Simulation summary

Compound & System & Theory & Remark & Result \\
\hline
step in which adsorbed IrF$_6$ and adsorbed H react to give adsorbed IrF$_5$ and adsorbed HF on Ir(111) & - & RPBE//rev-vdW-DF2 & this method puts whole depositions too far uphill & ΔE of reaction with adsorbates at infinite separation -0.44 eV \\
reaction Mo((CH3)3CNH)(NH3)* → Mo((CH3)3CN)(NH3)* + H* on Mo/N-terminated β-Mo2N(001) & - & r2SCAN+rVV10//rev-vdW-DF2 & this method puts whole depositions too far uphill & ΔE of reaction with adsorbates at infinite separation -0.22 eV \\
reaction Hf(N(CH3)2)2(NH)* + H* → Hf(N(CH3)2)(NH)* + HN(CH3)2* on Hf/N-terminated HfN(100) & - & r2SCAN+rVV10//rev-vdW-DF2 & this method puts whole depositions too far uphill; the program warned about an electronic state & ΔE of reaction with adsorbates at infinite separation 1.26 eV \\
(111)-oriented silicon in which every top surface atom carries one H atom & etch step (*Si)3Si• + Cl2(g) → (*Si)3SiCl + Cl(g) (the dangling bond taking Cl from Cl2), cell area 1.15 nm² & RPBE//r2SCAN+rVV10 & not checked against measurements; other bonds change too; without the halogen atom's spin-orbit coupling & relative energy of the separated products (separated reactants = 0) -1.32 eV; relative energy of the adsorbed product state (separated reactants = 0) -2.46 eV \\
reaction Me-amd* + HI* → HMe-amd* + I* on Ni(111) & HMe-amd: N,N'-dimethylacetamidine, Me-amd: N,N'-dimethylacetamidinate & rev-vdW-DF2 & not checked against measurements & ΔE of reaction with adsorbates at infinite separation -1.71 eV \\
dissociation of adsorbed CH$_3$CH$_2$I into adsorbed C$_2$H$_5$ and I on Rh(111) & - & rev-vdW-DF2 & not checked against measurements & ΔE of reaction with adsorbates at infinite separation -1.21 eV \\
surface decomposition of SiH$_3$I* to SiH$_3$* + I* on the Si termination of TiSi$_2$(111) in the C54 phase & - & optB88-vdW//rev-vdW-DF2 & not checked against measurements; a pose with a barely broken bond is lower & ΔE of reaction with adsorbates at infinite separation -0.59 eV \\
reaction Mo(C6H6)* → Mo(cyclo[CCHCHCHCHCH])* + H* on Si-terminated tetragonal MoSi2(112) precovered with 9.7 Si per nm² & supercell area of 1.24 nm² & RPBE//rev-vdW-DF2 & this method puts whole depositions too far uphill; the surface itself rearranges; the layer rearranges into a lower form than its reference; the layer has a lower arrangement that the search missed & ΔE of reaction with adsorbates at infinite separation 0.12 eV \\
dissociation of adsorbed CH$_2$C(C)O into adsorbed CHC(C)O and H on Mo(110) & - & r2SCAN+rVV10//rev-vdW-DF2 & not checked against measurements & ΔE of reaction with adsorbates at infinite separation 0.02 eV \\
methylated amorphous SiO2 (a model of SiOCH), with 2.8 Si-CH3 and 1.4 OH per nm² & reaction O-H* + SiH3(NSi2H6) → O-SiH3* + disilazane, 1.45 nm² cell & rev-vdW-DF2//r2SCAN+rVV10 & not checked against measurements; one patch of a glass that a learned potential made; the slab may have a lower form & ΔE$_{rxn}$ (separated reactants → adsorbed products) -0.90 eV; overall energy change of reaction from isolated reactants to isolated products -0.55 eV; byproduct desorption energy, E$_{des}$ 0.36 eV \\
amorphous WO$_3$ with an OH density of 4.1 nm⁻², as a model of native W oxide & reaction MoOCl4 → MoOCl3* + Cl*, surface cell area 1.46 nm² & r2SCAN+rVV10 & not checked against measurements; one patch of a glass that a learned potential made & ΔE$_{rxn}$ (separated reactants → adsorbed products) -1.17 eV \\
amorphous Nb$_2$O$_5$ network & reaction Nb-O + H2O → Nb-OH + H-O of one molecule with one Nb-O bond, at a typical Nb–O–Nb linkage of 110°, breaking bond 2.05 Å, target Nb bonded to 7 O, leaving O to 2 Nb & PBE0-D3(BJ) on r2SCAN+rVV10 geometries & the same calculation in r2SCAN+rVV10 missed its lab check on reaction energies; a learned potential made the glass; other bonds change too; the search is unsure in glasses with a metal; the attacked bond doesn't fully break & reaction energy relative to the gas-phase molecule and the pristine glass (negative = exothermic) -0.18 eV \\
reaction Al(acac)(CH3)* → Al(acac)* + CH3* on Al-terminated θ-CuAl2(001) & acac: acetylacetonate & r2SCAN+rVV10//rev-vdW-DF2 & this method puts whole depositions too far uphill; the surface itself rearranges & ΔE of reaction with adsorbates at infinite separation 0.96 eV \\
Si(CH$_3$)$_3$(OH)* → Si(CH$_3$)$_2$(OH)* + CH$_3$* on Ru(0001) & - & optB88-vdW//rev-vdW-DF2 & not checked against measurements & ΔE of reaction with adsorbates at infinite separation -0.59 eV \\
reaction Mo(CH3C(CH2)(CH3)N)((CH3)3CN)(N(CH3)2)2* → Mo((CH3)3CN)(N(CH3)2)2* + CH3C(CH2)(CH3)N* on Si-terminated Mo3Si(110) & - & rev-vdW-DF2 & this method puts whole depositions too far uphill & ΔE of reaction with adsorbates at infinite separation -0.39 eV \\
Ta(CO)$_4$(ads) → Ta(CO)$_3$(ads) + CO(ads) on TaSi$_2$(10$\bar{1}$2) with Si termination & - & rev-vdW-DF2 & this method puts whole depositions too far uphill; the surface itself rearranges & ΔE of reaction with adsorbates at infinite separation -0.54 eV \\
hydroxylated m-ZrO$_2$($\bar{1}$11) with 4.5 bridging OH/nm² & reaction [C5H7O2]* + MoO2Cl2 → Cl* + [C5H7O2]MoO2Cl* at a full inhibitor layer of acetylacetone (enol) (bound by Hacac + OH* → C5H7O2* + H2O; 3.0 per nm²), surface cell area 1.33 nm² & ωB97M-V//r2SCAN+rVV10 & not checked against measurements & ΔE$_{rxn}$ (separated reactants → adsorbed products) -0.60 eV \\
Si(001)-(2×1) with no spectator adsorbates around the reaction site & reaction SiH2Cl* → SiH2* + Cl* (decomposition of an adsorbed fragment; the group's Cl moves to a surface Si atom that is three or more bonds from its site, and its Si atom bonds to a surface Si atom that is two bonds from its site) at the two atoms of one dimer (Ge-SiH2Cl and Ge-Cl), 2.36 nm² supercell & r2SCAN+rVV10 & not checked against measurements; a state with two lone dangling bonds may have a lower, spin-polarized form & reaction energy (negative = exothermic) -0.71 eV \\
the reaction Ti(NH3)Cl* → Ti(HCl)(NH2)* on N/Ti-terminated TiN(100) & - & rev-vdW-DF2 & this method puts whole depositions too far uphill & ΔE of reaction with adsorbates at infinite separation 1.62 eV \\
surface reaction WCl$_6$(ads) + Si(CH$_3$)$_3$(ads) → WCl$_5$(ads) + SiCl(CH$_3$)$_3$(ads) on W(110) & - & optB88-vdW//rev-vdW-DF2 & this method puts whole depositions too far uphill & ΔE of reaction with adsorbates at infinite separation -2.45 eV \\
a-Si$_3$N$_4$ surface bearing 4.3 NH$_2$ groups and 4.3 NH groups per nm² & reaction N-H* + Ru(tmm)(CO)3 → N-Ru(CO)3(tmm·H)* (Ru(tmm)(CO)3 = tricarbonyl(trimethylenemethane)ruthenium) at a full inhibitor layer of acetylacetone (enol) (bound by Hacac + NH2* → C5H7O2* + NH3; 3.4 per nm²), less one molecule per cell,, surface cell area 1.16 nm² & ωB97M-V//r2SCAN+rVV10 & not checked against measurements; its edge-sharing tetrahedra may be unusually reactive; one patch of a glass that a learned potential made; other bonds change too; the slab has a lower form & ΔE$_{rxn}$ (separated reactants → adsorbed products) 0.91 eV \\
the reaction Al(Me-amd)(CH3)* → Al(CH3)* + Me-amd* on Al/Rh-terminated RhAl(110) & Me-amd: N,N'-dimethylacetamidinate & r2SCAN+rVV10//rev-vdW-DF2 & this method puts whole depositions too far uphill & ΔE of reaction with adsorbates at infinite separation 0.05 eV \\
reaction CoCp(CO)2* → Co(cyclo[CCHCHCHCH])(CO)2* + H* on Al/Co-terminated CoAl(110) & - & r2SCAN+rVV10//rev-vdW-DF2 & this method puts whole depositions too far uphill; the program warned about an electronic state; the slab's lower magnetic state isn't used & ΔE of reaction with adsorbates at infinite separation -0.61 eV \\
CH$_3$NCH$_2$CHN(CH$_3$)CH$_3$* → CH$_3$NCH$_2$CHN(CH$_2$)CH$_3$* + H* on Ni/Si-terminated NiSi(111) & - & RPBE//rev-vdW-DF2 & not checked against measurements & ΔE of reaction with adsorbates at infinite separation -0.20 eV \\
amorphous Al2O3 with 7.2 OH per nm² & reaction [C6H6N]* + MoOF4 → F* + [C6H6N]MoOF3 at a full inhibitor layer of aniline (bound by aniline + OH* → C6H6N* + H2O; 4.5 per nm²), less one molecule per cell,, 1.11 nm² cell & optB88-vdW//r2SCAN+rVV10 & not checked against measurements; in the adsorbed product the ligand only bridges to the surface; its electronic state is in doubt; one patch of a glass that a learned potential made; the slab has a lower form & ΔE$_{rxn}$ (separated reactants → adsorbed products) -0.51 eV \\
the reaction CH3N(CH)CH3* → CH3N(CH)CH2* + H* on Cu(111) & - & RPBE//rev-vdW-DF2 & not checked against measurements & ΔE of reaction with adsorbates at infinite separation 0.69 eV \\
amorphous HfO$_2$ surface bearing 6.7 OH groups per nm² & reaction O-H* + Hf(NEtMe)4 → O-Hf(NEtMe)3* + HNEtMe (Hf(NEtMe)4 = tetrakis(ethylmethylamido)hafnium) at a full inhibitor layer of (dimethylamino)trimethylsilane (bound by SiMe3(NMe2) + H* → SiC3H9* + C2H7N; 2.5 per nm²), surface cell area 1.19 nm² & HSE06-D3(BJ)//r2SCAN+rVV10 & not checked against measurements; a surface atom is drawn up, over an unknown barrier; one patch of a glass that a learned potential made & ΔE$_{rxn}$ (separated reactants → adsorbed products) -0.41 eV \\
SiH$_3$SiHSiH$_3$* decomposition to SiH$_3$SiH* + SiH$_3$* on an Si-terminated MnP-type RhSi(011) slab with axes labelled so that b < a < c & - & rev-vdW-DF2 & not checked against measurements; an adsorbate has partly split & ΔE of reaction with adsorbates at infinite separation -0.67 eV \\
splitting of chemisorbed SiF$_2$ into adsorbed SiF and a fluorine adatom on Si-terminated NiSi$_2$(111) & - & optB88-vdW//rev-vdW-DF2 & not checked against measurements & ΔE of reaction with adsorbates at infinite separation 0.00 eV \\
the reaction Ru(acac)(CO)2* → Ru(CO)2* + acac* on Al-terminated RuAl(100) & acac: acetylacetonate & RPBE//rev-vdW-DF2 & this method puts whole depositions too far uphill & ΔE of reaction with adsorbates at infinite separation -0.36 eV \\
bond cleavage in CH$_3$CCH* yielding CH$_3$CC* + H* on ε-TaN(10$\bar{1}$1) terminated by N atoms & - & RPBE//rev-vdW-DF2 & not checked against measurements & ΔE of reaction with adsorbates at infinite separation 0.01 eV \\